Compound, System, Theory, Remark, Closest Ni-Al approach [Å], "Grain boundary expansion relative to the clean boundary, measured along the boundary normal [Å]"
fcc Al Σ3(112)[1-10] symmetric tilt GB with Ni solute, "interstitial segregant, 2.56 atoms/nm² of boundary", r²SCAN, the solute changed the boundary's structure, 2.35, 0.09